First-principles data

Calculations on SiCl$_{3}$OC(CH$_{3}$)(CHC(CH$_{3}$)(O))(a) fragmentation to acac(a) + SiCl$_{3}$(a) on (011)-oriented IrSi with a terminating layer of Si (axes chosen so that b < a < c) (acac: acetylacetonate) with rev-vdW-DF2 (remark: not checked against measurements; a lower, chelated state may have been missed) yield a reaction energy with each species adsorbed separately of -0.81 eV.
With r2SCAN+rVV10, we obtain for a freestanding ($\bar{1}$11)-oriented monoclinic Hf$_{0.5}$Zr$_{0.5}$O$_{2}$ (P21/c) thin film with a thickness of 5 cation layers (Hf and Zr in alternate planes, with 4 H2O taken up on each face per 44 Å² cell) (remark: not checked against measurements; some molecules are loosely bound and turn easily; sensitive to the arrangement of H) an absolute vacuum-level difference between the two surfaces of 0.03 eV and a Δ(E$_{vac}$ − E$_{VBM}$) relative to the bare film (bulk VBM, mean of the two faces) of -1.65 eV.
Calculations on CCHCO on the (111) surface of rhodium with rev-vdW-DF2 yield a total net Bader charge summed over the adsorbate atoms of -0.69 e, a Δφ on adsorption at 1.01 nm² per adsorbate of -0.10 eV and a maximum harmonic vibrational wavenumber of the adsorbate of 3037 cm⁻¹.
Calculations on w-Al$_{0.75}$Sc$_{0.25}$N:Y with Y at 16.7% of cation sites ((0001) film at +1% biaxial strain, one quasi-random Al28Sc12Y8N48 cell) with DFT (r2SCAN) (remark: not checked against measurements) yield a lattice parameter a of 3.388 Å and a c lattice parameter of 5.012 Å.
Calculations on an O atom (bonded to 3 In; 3.77 Å from the defect) at interstitial H (charge -1; as a hydroxyl; nearest metals In at 2.6 Å, In at 2.8 Å, In at 2.8 Å, In at 2.9 Å and Ga at 3.0 Å) in amorphous indium-gallium oxide (3:1 In:Ga) with HSE06 on r2SCAN geometries (remark: such values missed their lab check; a learned potential made the glass; the structure isn't a minimum in HSE06; it may ionize in a larger cell; metals trap two of the electrons, and in HSE06 such forms are almost never as stable as charge +1; includes a lasting rearrangement of the glass) yield a NQCC C_Q for ¹⁷O of 5.36 MHz.
Calculations on Br atom transfer from adsorbed CH$_{3}$Br to the Si-terminated NbSi$_{2}$(10$\bar{1}$2) surface, leaving CH$_{3}$* with optB88-vdW//rev-vdW-DF2 (remark: the same calculation in rev-vdW-DF2 missed its lab check) yield an activation energy from the adsorbed reactant of 0.63 eV and an apparent activation energy relative to the gas-phase reactant of 0.10 eV.
With r2SCAN+rVV10, we obtain for the etch step (*O)SiF3 + HCl(g) → *OH + SiClF3(g) (HCl breaking the last Si-O back bond; once the site has reacted with 1 HF) on amorphous SiO$_{2}$ with 4.1 × 10¹⁴ F atoms/cm² (at the Si that starts bonded to F at 1.56, F at 1.57, F at 1.57 and O at 1.61 Å, whose 1.61 Å bond breaks, 1.45 nm² cell) (remark: this method missed its lab check on barriers; one patch of a glass that a learned potential made; one site of one small amorphous model; the surface is metastable, as it has a lower form) an activation energy E$_{a}$ with respect to the adsorbed reactant state of 1.27 eV, an energy of the transition state with respect to the infinitely separated reactants of 1.08 eV and a reverse barrier from the adsorbed products of 1.16 eV.
Calculations on Si-site C at the coincidence heterointerface of CoSi$_{2}$(111) (Si termination) with Ti(0001) (substituting for Si 0.6 Å from the interface plane, towards the Ti, one solute atom per 0.86 nm², matched at 7:12 surface cells, rotated by 10.9°, Ti strained by -2.2% and -2.2%) with DFT (r2SCAN) (remark: not checked against measurements; an idealized interface, with no sites tried inside the Ti; the partner has distorted; the host has moments that may be an artifact; the interface was relaxed in a higher electronic state; the solute relaxes over 1 Å off that site) yield a segregation energy relative to a substitutional site in bulk CoSi$_{2}$ (negative = favorable segregation) of -2.64 eV.
With PBE0-D3(BJ)//ωB97X-D3(BJ), we obtain for the gas-phase dissociative electron attachment e⁻ + TaCl4(OPh) → TaCl3(OPh) + Cl⁻ (remark: not checked against measurements) an E$_{th}$ (thermochemical, 0 K) of 0.39 eV.
With DFT (r2SCAN), we obtain for Mo on the Ni site at the Σ3 (112)[1$\bar{1}$0] symmetric tilt grain boundary of CsCl-type NiAl (1.24 solute atoms per nm²) a shortest Mo–Al interatomic distance of 2.51 Å, a shortest Mo–Ni interatomic distance of 2.83 Å, a Q$_{Bader}$ of solute Mo of -2.52 e and a solute-induced expansion normal to the boundary (relative to the clean boundary) of 0.05 Å.
Calculations on the formation of 2 boron adatoms from adsorbed B2 on silicon-terminated PtSi(011) in the b < a < c cell setting with rev-vdW-DF2 (remark: not checked against measurements) yield a reaction energy with each species adsorbed separately of 0.63 eV.
With PBEsol (partly with r2SCAN force constants) + T-matrix and Boltzmann transport, we obtain for Sc on In's site in zinc-blende InAs (space group F-43m) (neutral, 1e20 defects/cm³) (remark: the same calculation in r2SCAN missed its lab check; the host's gap nearly or wholly closes in this functional) an average inverse relaxation time for phonon-defect scattering at 0.5 THz (mass term only) of 0.027 ns⁻¹, an average inverse relaxation time for phonon-defect scattering at 1 THz (mass term only) of 0.68 ns⁻¹, an average inverse relaxation time for phonon-defect scattering at 1.5 THz (mass term only) of 11 ns⁻¹ and an average inverse relaxation time for phonon-defect scattering at 2 THz (mass term only) of 26 ns⁻¹.
Calculations on N on O's site in amorphous Ga-Zn oxide (Ga:Zn = 1:5) (at an O site originally bonded to Zn at 1.85 Å, Zn at 1.94 Å, Zn at 2.02 Å, Zn at 2.44 Å, Fermi level at the conduction band minimum, against ½N2 and ½O2) with hybrid DFT (HSE06) (remark: a learned potential made the glass; not checked against measurements, and a related check on crystals missed; a single hole may be bound too weakly; one site in one model; includes a lasting rearrangement of the glass) yield an energy of formation for charge state 0 of 4.17 eV.
Calculations on Mo(CO)6 adsorbed on a full inhibitor layer of 2,2,6,6-tetramethyl-3,5-heptanedione (enol) (bound by Hthd + OH* → C11H19O2* + H2O; 1.8 per nm²) on amorphous Al$_{2}$O$_{3}$ with 7.2 OH/nm² (1.11 nm² cell) with rev-vdW-DF2//r2SCAN+rVV10 (remark: not checked against measurements; one patch of a glass that a learned potential made; the slab has a lower form) yield a molecular E$_{ads}$, negative for exothermic adsorption of -0.33 eV.
With transition-state theory on ωB97M-V//r2SCAN+rVV10, we obtain for the reaction O-[C3H9Si]* + Hf(NEtMe)4 → O-Hf(NEtMe)3* + [C3H9Si]NEtMe (Hf(NEtMe)4 = tetrakis(ethylmethylamido)hafnium) at a full inhibitor layer of (dimethylamino)trimethylsilane (bound by SiMe3(NMe2) + H* → SiC3H9* + C2H7N; 2.5 per nm²) on amorphous HfO$_{2}$ with 6.7 OH/nm² (1.19 nm² cell, gas at 10 Pa) (remark: not checked against measurements; one patch of a glass that a learned potential made; with estimated vibrations) a base-10 logarithm of the unimolecular rate constant from the adsorbed state in s⁻¹ at 250 °C of -17.5.
With r2SCAN + T-matrix and Boltzmann transport, we obtain for Na$_{Ga}$ in IGZO (ZnInGaO$_{4}$) (space group R3m, #160) (ordered model, charge -2, no free-carrier scattering, 1e20 defects/cm³) (remark: this method missed its lab check on dopants that give free carriers; the real, disordered material conducts heat much less well) an average inverse relaxation time for phonon-defect scattering at 0.5 THz (mass term only) of 0.0025 ns⁻¹, an average inverse relaxation time for phonon-defect scattering at 1 THz (mass term only) of 0.038 ns⁻¹, an average inverse relaxation time for phonon-defect scattering at 1.5 THz (mass term only) of 0.19 ns⁻¹, an average inverse relaxation time for phonon-defect scattering at 2 THz (mass term only) of 0.54 ns⁻¹, an average inverse relaxation time for phonon-defect scattering at 3 THz (mass term only) of 0.95 ns⁻¹ and an average inverse relaxation time for phonon-defect scattering at 4 THz (mass term only) of 3.1 ns⁻¹.